{"formula": "amorphous SiO2 with 4.1 OH per nm²", "case": "etch step (*O)2SiF2 + HF(g) → (*O)SiF3 + *OH (HF breaking the Si-O back bond), at a site where one Si atom starts bonded to F at 1.58, F at 1.58, O at 1.59, O at 1.61 Å, 1.45 nm² cell", "xc": "r²SCAN+rVV10", "remark": "one patch of a glass that a learned potential made; one site of one small amorphous model; the surface is metastable, as it has a lower form", "ΔZPE of activation from the adsorbed state [eV]": -0.08, "ZPE correction to ETS (referenced to separated reactants) [eV]": 0.01, "zero-point energy correction to the pre-reaction adsorption energy [eV]": 0.08, "zero-point vibrational energy correction to the reaction energy, separated reactants to product [eV]": 0.08}
{"formula": "otherwise Br-saturated Si(001)(2×1)", "case": "reaction BH3(g) → BH2* + H* (dissociative adsorption) at the two atoms of one dimer (bare Si and bare Si), 2.36 nm² surface cell", "xc": "r²SCAN+rVV10", "remark": "the saddle covers only a later part of the step", "zero-point correction to the activation barrier, from the start of the path [eV]": -0.04, "zero-point vibrational energy (ZPVE) correction to the TS energy, relative to the separated reactants [eV]": 0.06}